DFT results

| Formula | Symmetry | Theory | Result |
|---|---|---|---|
| Ba₂Ca₂Sb₂S | No. 139 | HSE06+SOC | 600 K intrinsic carrier concentration 4.7e+15 cm⁻³; 900 K intrinsic carrier concentration 1.8e+17 cm⁻³ |
| Rb₂NaP | No. 194 | r²SCAN+rVV10 | formation energy per atom -0.37 eV atom⁻¹ |
| Ba₄BiInO₈ | No. 65 | DFT (r2SCAN) | hull distance 0.0 meV/atom; E_coh per atom 4.91 eV atom⁻¹; ρ 6.88 g/cm³; ΔE_f with SOC -2.336 eV atom⁻¹ |
| Na3Mn2SbO6 | C2/m | r²SCAN+U | maximum phonon wavenumber 612 1/cm; highest LO phonon frequency at Γ 612 1/cm; arithmetic mean of the phonon frequencies 310 1/cm; Debye temperature from the first moment of the phonon density of states 594 K; widest gap in the phonon density of states 0 1/cm; ZPVE 57.6 meV/atom |